With r2SCAN+rVV10, we obtain for C8H6Br2CuN2 in C2/m a me* along b of 11 m_e.

Calculations on Al8 F1 O27 Ta6 in P1 with DFT-r2SCAN yield an effective electron mass at 14° to the [111] direction of 7.4 m_e, an effective electron mass at 8° to the [01−1] direction of 9.8 m_e and an electron effective mass at 13° from the a axis of 16 m_e.

Calculations on Ge1 Mg1 O8 P2 in C2/m with DFT-r2SCAN yield a me* along b of 0.45 m_e, an electron mass 15° off the c-axis of 0.71 m_e and an effective electron mass at 15° to the a* axis of 0.75 m_e.

With r2SCAN+rVV10, we obtain for Cl6 Ta1 Tl1 in C2/c an effective electron mass at 6° to the [10−1] direction of 0.88 m_e, an effective electron mass at 6° to the [101] direction of 2.5 m_e and a me* along b of 3.7 m_e.

With r2SCAN+rVV10, we obtain for Ag1 At4 Ga1 in I-4 an effective mass of electrons in the (001) plane of 0.25 m_e and an electron effective mass me* along the c direction of 0.29 m_e.

With r2SCAN+rVV10, we obtain for Hf1 Se3 in P21/m an electron effective mass at 2° from the a axis of 0.13 m_e, an electron effective mass at 2° from the normal to the ab plane of 4.2 m_e and a me* along b of 7.9 m_e.

With DFT-r2SCAN, we obtain for Ba1 Cs1 F6 In1 in Imma an electron m* (∥ a) of 0.59 m_e, an electron effective mass me* along the c direction of 0.66 m_e and a me* along b of 0.70 m_e.

Calculations on Br2 Se2 U1 in C2/m with r2SCAN+rVV10 yield an effective electron mass at 11° to the [101] direction of 5.1 m_e and an effective electron mass at 11° to the [10−1] direction of 23 m_e.

With r2SCAN+rVV10, we obtain for H8 N3 Na1 in C2221 a me* along b of 0.40 m_e, an electron m* (∥ a) of 0.48 m_e and an electron effective mass me* along the c direction of 0.53 m_e.

Calculations on C18H15CrNO3 in P-1 with r2SCAN+rVV10 yield an electron mass 11° off the c-axis of 3.6 m_e, an electron effective mass at 8° from the b axis of 8.3 m_e and an effective electron mass at 2° to the a* axis of 42 m_e.

Calculations on paracelsian-type SrGa2Si2O8 with DFT-r2SCAN yield an effective electron mass at 18° to the [101] direction of 0.48 m_e and an electron effective mass perpendicular to that direction of 0.46 m_e.

With DFT-r2SCAN, we obtain for Be1 Cu1 P1 in P4/nmm an effective mass of electrons in the (001) plane of 0.31 m_e and an electron effective mass me* along the c direction of 2.2 m_e.

With r2SCAN+rVV10, we obtain for C2H6Br3InSe in Pnma an electron effective mass me* along the c direction of 1.4 m_e, an electron m* (∥ a) of 1.9 m_e and a me* along b of 4.2 m_e.

With r2SCAN+rVV10, we obtain for Ba1 Br2 Eu1 I2 in P2/c an effective electron mass at 15° to the [101] direction of 0.70 m_e, an effective electron mass at 13° to the [10−1] direction of 1.1 m_e and a me* along b of 1.6 m_e.

Calculations on Ge2 Na3 Te6 U1 in C2/m with r2SCAN+rVV10 yield an electron m* (∥ a) of 2.6 m_e and a me* along b of 10 m_e.

With DFT-r2SCAN, we obtain for Br1 Ce2 S5 Sb1 in P21/c an effective electron mass at 2° to the a* axis of 44 m_e.

With DFT-r2SCAN, we obtain for B1 Cs3 O12 Se3 in P21/c a me* along b of 0.96 m_e, an electron mass 2° off the c-axis of 1.1 m_e and an effective electron mass at 2° to the a* axis of 1.2 m_e.

Calculations on AuAlS2 in Ibam with r2SCAN+rVV10 yield an electron effective mass me* along the c direction of 0.27 m_e, an electron m* (∥ a) of 0.36 m_e and a me* along b of 0.97 m_e.

With r2SCAN+rVV10, we obtain for Hf1 Hg1 S2 in R3m an effective mass of electrons in the (001) plane of 0.31 m_e and an electron effective mass me* along the c direction of 0.94 m_e.

With DFT-r2SCAN, we obtain for 19H-SiC an effective mass of electrons in the (001) plane of 0.34 m_e and an electron effective mass me* along the c direction of 3.6 m_e. When SiC (4H, P63mc) is measured, the electron mass is 0.42 m_e (in the basal plane, axially averaged analysis, ODCR) and the electron mass is 0.33 m_e (along c, M-L direction).

Calculations on Ca2[B3O3(OH)6](OH)·3H2O in P-1 with DFT-r2SCAN yield an effective electron mass at 11° to the a* axis of 0.55 m_e, an effective electron mass at 14° to the [01−1] direction of 0.57 m_e and an effective electron mass at 25° to the [011] direction of 0.60 m_e.

Calculations on Ag1 Cs2 O4 Pd1 in Amm2 with DFT-r2SCAN yield an electron m* (∥ a) of 5.5 m_e, a me* along b of 18 m_e and an electron effective mass me* along the c direction of 43 m_e.

Calculations on Cl1 F5 Sn1 Tl2 in I4mm with r2SCAN+rVV10 yield an effective mass of electrons in the (001) plane of 1.2 m_e and an electron effective mass me* along the c direction of 0.34 m_e.

With r2SCAN+rVV10, we obtain for Cl6 K5 Tl1 in C2/m an electron effective mass at 7° from the a axis of 0.82 m_e, a me* along b of 0.84 m_e and an electron effective mass at 7° from the normal to the ab plane of 1.9 m_e.